Simulation summary

## the reaction SiClF3* → SiClF2* + F* on Ru/Si-terminated CsCl-type RuSi(110)
rev-vdW-DF2 results
remark: this method missed its lab check; the saddle is mainly another motion than the bond's breaking
forward activation barrier from the adsorbed reactant: 0.84 eV
transition-state energy referenced to the vapour-phase reactant: 0.57 eV

## hexagonal ZnO (P63mc) in which Mo substitutes for 2.08% of the Zn (dopant concentration 8.8×10²⁰ cm⁻³), periodic dopants in the neutral charge state, lattice vectors of the r2SCAN-relaxed undoped host, spin-orbit effects omitted
LAK on r2SCAN geometries results
remark: the same calculation in HSE06 missed its lab check
rigid-band blue shift of the absorption edge of the undoped host at the same electron density: 1.615 eV
m*_opt (undoped host, rigid bands, same electron concentration): 0.520 m_0
unscreened plasma frequency ħω_p (rigid-band model of the undoped host, same electron density): 2.16 eV